First-principles data

Task: estimate the N12-SX result for the (100) face of InGa3Al2P6 (C2, No. 5) (slab thickness = 11.7 Å).
Answer: electron affinity (EA) 3.9 eV

Task: estimate the r2SCAN meta-GGA result for Si substituting for Al (site 3 of 4) in NiCu3Al2 (P3m1) (25% Si) (remark: doubtful: the cells may be in different spin or electronic states, so their differences needn't come from the stated change).
Answer: N(E) within ~0.4 eV of E_F 0.474 states/eV per atom and cell spin magnetic moment 0.501 μ_B

Q: What does WC give for the (100) face of AgSbS2 (P4mm, No. 99) (slab thickness = 11.0 Å)?
A: The electron affinity (EA) is 4.1 eV.

Task: estimate the HSE06 hybrid DFT result for the (100) face of TaIr (Pmma, No. 51) (slab thickness = 6.9 Å).
Answer: N(E) within ~0.2 eV of E_F 0.853 states/eV per atom

Q: What does HISS give for a (100)-cut slab of CaIrP (~8 Å thick, indexed on the ordered crystal's axes)?
A: The N(E) within ~0.2 eV of E_F is 0.368 states/eV per atom.

Task: estimate the HSE06 hybrid DFT result for the (110) surface of AgCu7 (P4/mmm) (3.7 Å film) (remark: doubtful: it includes the strain energy of another functional's geometry).
Answer: surface energy 1.3 J/m^2

Q: What does HSE06 hybrid DFT give for lithium at the indium position (Li_{In}) in hexagonal YInO3 (P6_3cm, No. 185) (1 out of 6)?
A: The substitutional energy is 3.8 eV.

Q: What does HSE03 give for silicon at the gallium position (Si_{Ga}) in Mg2Ga2Al3 (C2/m, No. 12) (1 out of 8)?
A: The N(E) within ~0.4 eV of E_F is 0.262 states/eV per atom.

Task: estimate the r2SCAN meta-GGA result for the (010) surface of In4AlP2As3 (Cm) (6.3 Å film).
Answer: surface energy 0.7 J/m^2

Task: estimate the HSE06 hybrid DFT result for Zr2TiAu (P4/mmm, No. 123).
Answer: N(E) within ~0.2 eV of E_F 0.614 states/eV per atom and mean Fermi velocity ⟨v_F⟩ 3.043 10⁵ m/s

Task: estimate the r²SCAN+D3(BJ) result for a neutral missing sulfur atom (v_{S}) (site 1 of 6) in Nb2Pt3S6Se4 (P3m1, No. 156) (calculated in a cell of 45 atoms).
Answer: N(E) within ~0.4 eV of E_F 0.230 states/eV per atom

Task: estimate the r2SCAN meta-GGA result for the (11-20) face of MoAlN2 (P3m1, No. 156) (slab thickness = 4.5 Å).
Answer: surface energy 1.5 J/m^2

Q: What does DFT-LDA give for K2MnH6 (Fm-3m, No. 225) (remark: doubtful)?
A: The directionally averaged hole effective mass (harmonic mean) is 2.925 m0.

Task: estimate the r2SCAN meta-GGA result for cobalt at the platinum position (Co_{Pt}) (next to 4 Pt and 8 Ti) in Ti5Pt3 (Cmmm, No. 65) (1 out of 12).
Answer: N(E) within ~0.4 eV of E_F 1.151 states/eV per atom

Task: estimate the DFT (PBEsol) result for BaSr3Au4Sn2 (C2, No. 5).
Answer: N(E) within ~0.4 eV of E_F 0.377 states/eV per atom and alloy formation enthalpy from the Immm parent compounds Ba2Au2Sn and Sr2Au2Sn 5.816 meV atom⁻¹

Q: What does r2SCAN meta-GGA give for rhodium at the magnesium position (Rh_{Mg}) in antifluorite Mg2C (dopant: Rh, 6.25%)?
A: The a is 5.441 angstrom, the mean distance between the dopant and its 4 nearest neighbours is 2.259 angstrom and the change in average atomic volume is 0.742 %.